Computed values

Calculations on Na₂HfF₆ (sodium hexafluorohafnate(IV)) (#189) with DFT (r2SCAN) yield a net magnetic moment of 0.00 μB per atom. With DFT (PBE), we obtain for V7S8 (P-3m1) (no spin) a shear modulus of 107 GPa and a Young's modulus of 257 GPa.